Task: estimate the rVV10 result for a neutral strontium vacancy defect (10-fold site) in tetragonal Sr3AlO4H (space group I4/mcm, #140) (36-atom supercell) (remark: doubtful: the moment doesn't fit the electron count, so bands are partly filled on this k-mesh).
Answer: net spin moment of the cell 1.783 μB and largest spin moment on one atom 0.140 μB

Q: What does BEEF-vdW give for the (001) surface of TaNb5Ru6 (space group Immm) (12.6 Å film)?
A: The density of states within about 0.2 eV of the Fermi level is 0.914 states/eV per atom.

Q: What does HSE06 give for the (001) surface of TaRhSi (space group Pnma) (10.9 Å film)?
A: The theoretical band gap is 0.0 eV.

Task: estimate the r2SCAN result for a neutral Ti-on-Pt antisite in TiPt2Ga (space group Pmmn) (32-atom cell).
Answer: mean outward shift of the defect site's first shell of neighbours 0.013 Å and largest shift of a host atom 0.166 Å

Task: estimate the PBEsol result for a neutral yttrium vacancy defect (8-fold site) in tetragonal Y5Si3 (space group I4/mcm, #140) (32-atom cell, Y-rich growth conditions) (remark: doubtful: it relaxed to a cell whose proportions differ from the given one's by over 8%).
Answer: formation energy 1.9 eV

Task: estimate the r2SCAN-L result for tetragonal Zr4IrGa (100) (space group I422, #97) (film 13.2 angstroms in thickness).
Answer: density of states within about 0.2 eV of the Fermi level 1.059 states/eV per atom

Q: What does r2SCAN+D3(BJ) give for a neutral bromine vacancy defect (site 2 of 2) in rhombohedral Ga2PbBr6 (space group R3, #146) (36-atom supercell)?
A: The mean outward shift of the defect site's first shell of neighbours is -0.430 Å and the largest shift of a host atom is 0.487 Å.

Q: What does LDA give for orthorhombic WRh3 (100) (space group Pmmn, #59) (film 10.8 angstroms in thickness) (remark: doubtful: it includes the strain energy of another functional's geometry)?
A: The surface energy is 3.0 J/m2.

Q: What does r2SCAN give for Co substituting for Si in NiSi (space group Pmmn) (25% Co)?
A: The density of states within about 0.4 eV of the Fermi level is 0.733 states/eV per atom.

Task: estimate the PET-MAD-S 1.6 (machine-learned potential) result for Ta2WTiC4 (space group I-4m2).
Answer: bulk modulus 269 GPa

Q: What does mBEEF give for a neutral silver vacancy defect (next to 6 Ag and 8 Ca) in rhombohedral Ca4Ag3Ge (space group R-3m, #166) (32-atom supercell)?
A: The density of states within about 0.4 eV of the Fermi level is 0.410 states/eV per atom.

Task: estimate the HISS result for a 2D slab of CdI2-type vanadium dibromide (space group P-3m1, #164) (4-layer) (remark: not the ground state).
Answer: ionization energy 7.2 eV